Simulation summary

K4Na2PAs (P-6m2)
functional: r2SCAN meta-GGA
electron effective mass: 0.16 mₑ

PbCd2S3 (Imm2)
functional: r2SCAN meta-GGA
electron effective mass: 0.66 mₑ

Ca4PSbBr2 (P2/m)
functional: DFT (PBEsol)
remark: doubtful
electron effective mass: 0.39 mₑ

Rb2K2CdSb2 (R-3m)
functional: r2SCAN meta-GGA
electron effective mass: 0.24 mₑ

In5PSb4 (I-4)
functional: LMBJ
electron effective mass: 0.03 mₑ

Li2YAlSeS3 (Pm)
functional: DFT (PBEsol)
electron effective mass: 0.44 mₑ

HgZn7Te8 (P3m1)
functional: DFT (PBEsol)
electron effective mass: 0.06 mₑ

AgCuAl2O4 (P-6m2)
functional: PBEsol+D3(BJ)
electron effective mass: 0.69 mₑ